First-principles data

[r²SCAN+rVV10 with HSE06 band edges] hexagonal Na3Sb(0001)/TiO2(101) (P4_2/mnm) interface: valence offset (film less substrate) = 2.81 eV, conduction offset (film less substrate) = 0.324 eV
[r²SCAN+rVV10 with HSE06 band edges] trigonal CaZn2P2(0001)/cubic Si(111) interface: valence offset (film less substrate) = 0.0167 eV, conduction offset (film less substrate) = 0.398 eV
[r²SCAN+rVV10 with HSE06 band edges] trigonal La2O3(0001)/rhombohedral RbErO2(0001) interface (remark: 4f levels left out): valence offset (film less substrate) = -3.69 eV, conduction offset (film less substrate) = -3.50 eV
[r²SCAN+rVV10 with HSE06 band edges] polar orthorhombic ZrO2(110)/orthorhombic K2SO4(010) interface: valence offset (film less substrate) = 1.49 eV, conduction offset (film less substrate) = -0.593 eV
[r²SCAN+rVV10 with HSE06 band edges] P-3m1 Sm2O2S(0001) on F-43m AlP(110), fit 4 (remark: 4f levels left out): valence offset (film less substrate) = -1.39 eV, conduction offset (film less substrate) = 0.273 eV
[r²SCAN+rVV10 with HSE06 band edges] rhombohedral Bi2GeTe4(0001)/β-BaB2O4(11-20) interface: valence offset (film less substrate) = 2.26 eV, conduction offset (film less substrate) = -4.12 eV
[r²SCAN+rVV10 with HSE06 band edges] Fm-3m Li2Te(110) on I-42d CuInS2(110): valence offset (film less substrate) = -0.129 eV, conduction offset (film less substrate) = 1.60 eV
[r²SCAN+rVV10 with HSE06 band edges] orthorhombic SiS2(110)/3R-CuCrO2(11-20) interface: valence offset (film less substrate) = -1.91 eV, conduction offset (film less substrate) = -1.29 eV
[r²SCAN+rVV10 with HSE06 band edges] hexagonal ZnS(10-10) [4H polytype]/orthorhombic Cu2CdGeS4(010) interface: valence offset (film less substrate) = -0.703 eV, conduction offset (film less substrate) = 1.04 eV
[r²SCAN+rVV10 with HSE06 band edges] hexagonal BN(0001)/rhombohedral Sb2Te3(0001) interface: valence offset (film less substrate) = -1.91 eV, conduction offset (film less substrate) = 3.39 eV
[r²SCAN+rVV10 with HSE06 band edges] F-43m ZnS(110) on R-3m B6As(10-11): valence offset (film less substrate) = -0.686 eV, conduction offset (film less substrate) = -0.673 eV
[r²SCAN+rVV10 with HSE06 band edges] R3m MoS2(0001) on P63/mmc WSe2(0001), fit 2: valence offset (film less substrate) = -0.546 eV, conduction offset (film less substrate) = -0.551 eV [measured: the interface of WSe2 with MoS2: valence band offset 0.83 eV (WSe2's edge is the higher, monolayer heterobilayer with finite twist angle, at K, micro-XPS with STM/STS), conduction band offset 0.76 eV (WSe2's edge is the higher, stacked monolayer heterobilayer)]